{"formula": "copper germanide (Cu3Ge)", "sg": "I4/mmm", "xc": "HSE06", "remark": "doubtful: it includes the strain energy of another functional's geometry", "ΔEf [eV/atom]": 0.00}
{"formula": "palladium sulfide Pd2S3", "sg": "Pmmn", "xc": "rVV10", "ΔEf [eV/atom]": -0.32}
{"formula": "Be2SnSiSbAs3", "sg": "P1", "xc": "PET-MAD-S 1.6 (machine-learned potential)", "ΔEf [eV/atom]": -0.17}
{"formula": "RbLiRhF6", "sg": "P312", "xc": "PBEsol", "ΔEf [eV/atom]": -2.20}
{"formula": "CaPtAl2 intermetallic", "sg": "R3m", "xc": "r²SCAN+SOC", "remark": "doubtful: it includes the strain energy of another functional's geometry", "ΔEf [eV/atom]": -0.85}
{"formula": "cobalt tellurite (CoTeO3)", "sg": "Pnma", "xc": "PBEsol", "remark": "not the ground state", "ΔEf [eV/atom]": -0.86}
{"formula": "Co7NiCu4", "sg": "P3m1", "xc": "MACE-MPA-0 (machine-learned potential)", "ΔEf [eV/atom]": 0.04}
{"formula": "Hf3TiS5Se3", "sg": "Cm", "xc": "mBEEF", "remark": "doubtful: it includes the strain energy of another functional's geometry", "ΔEf [eV/atom]": -1.49}
{"formula": "Cu8Ti2Pt", "sg": "C2/m", "xc": "PBEsol", "ΔEf [eV/atom]": -0.08}
{"formula": "In2Ga2S5Se", "sg": "C2", "xc": "r²SCAN+SOC", "remark": "doubtful: it includes the strain energy of another functional's geometry", "ΔEf [eV/atom]": -0.65}
{"formula": "Ba3In2BiSb3", "sg": "Cm", "xc": "MACE-MPA-0 (machine-learned potential)", "ΔEf [eV/atom]": -0.72}
{"formula": "Hf4Cu11Ni intermetallic", "sg": "Cm", "xc": "PBEsol", "ΔEf [eV/atom]": -0.17}
{"formula": "NaHS", "sg": "Pmc21", "xc": "PBEsol", "ΔEf [eV/atom]": -0.70, "observed": "NaHS (trigonal, R-3m): formation enthalpy = -236 kJ/mol, or -0.815 eV/atom (298 K)"}
{"formula": "yttrium rhodium silicide Y2RhSi3", "sg": "P63/mmc", "xc": "OFR2", "remark": "doubtful: it includes the strain energy of another functional's geometry", "ΔEf [eV/atom]": -0.96}
{"formula": "ordered Hg0.25Zn0.75S", "sg": "P3m1", "xc": "r2SCAN", "ΔEf [eV/atom]": -0.78}
{"formula": "Sc5GeS4", "sg": "I4/m", "xc": "r²SCAN-L", "remark": "doubtful: it includes the strain energy of another functional's geometry", "ΔEf [eV/atom]": -1.83}
{"formula": "ordered Al0.75In0.25O", "sg": "Amm2", "xc": "r2SCAN", "ΔEf [eV/atom]": -2.35}
{"formula": "Mg4La2NiAu", "sg": "Amm2", "xc": "MACE-MPA-0 (machine-learned potential)", "ΔEf [eV/atom]": -0.38}
{"formula": "manganese zirconium titanium selenide Mn4ZrTiSe8", "sg": "P-1", "xc": "r2SCAN", "ΔEf [eV/atom]": -1.09}
{"formula": "Sn4Se4S", "sg": "Cm", "xc": "MS-B86bl", "remark": "doubtful: it includes the strain energy of another functional's geometry", "ΔEf [eV/atom]": -0.29}
{"formula": "Mg2ZnCd3SeSTe4", "sg": "Cm", "xc": "r2SCAN", "ΔEf [eV/atom]": -0.82}
{"formula": "SrS2O", "sg": "Aea2", "xc": "MS1", "ΔEf [eV/atom]": -1.23}
{"formula": "Tl2TiCl2Br4", "sg": "C2/m", "xc": "r²SCAN+rVV10+SOC", "remark": "doubtful: it includes the strain energy of another functional's geometry", "ΔEf [eV/atom]": -1.45}
{"formula": "Hf4Cu4Ge2Si2BiSb3", "sg": "Fmm2", "xc": "LDA+SOC", "remark": "doubtful: it includes the strain energy of another functional's geometry", "ΔEf [eV/atom]": -0.28}
{"formula": "Cr5Mn intermetallic", "sg": "C2/m", "xc": "PET-OMat-S (machine-learned potential)", "ΔEf [eV/atom]": 0.01}
{"formula": "Tb2Co2Al intermetallic", "sg": "Immm", "xc": "PET-OMat-S (machine-learned potential)", "ΔEf [eV/atom]": -0.38}
{"formula": "niobium molybdenum oxide Nb2Mo2O11", "sg": "R-3m", "case": "two-dimensional crystal, 1L", "xc": "optB86b-vdW", "remark": "doubtful: it includes the strain energy of another functional's geometry", "ΔEf [eV/atom]": -2.31}
{"formula": "NaBaBO3", "sg": "C2/m", "xc": "WC", "ΔEf [eV/atom]": -2.75}
{"formula": "palladium silicide Pd8Si", "sg": "I4/mmm", "xc": "PET-MAD-S 1.6 (machine-learned potential)", "ΔEf [eV/atom]": -0.20}
{"formula": "gallium aluminum arsenide Ga2AlAs3", "sg": "F222", "xc": "SevenNet-0 (machine-learned potential)", "ΔEf [eV/atom]": -0.03}
{"formula": "Si2CGe", "sg": "C2/m", "xc": "LDA", "remark": "doubtful: it includes the strain energy of another functional's geometry", "ΔEf [eV/atom]": 0.40}
{"formula": "Ta3Mo5 intermetallic", "sg": "Im-3m", "xc": "HSE06", "ΔEf [eV/atom]": -0.18}